Calculated properties

| Formula | Symmetry | Method | Cell volume per atom [Å3/atom] |
|---|---|---|---|
| RbKOsO2F4 | Cm | r2SCAN | 15.6 |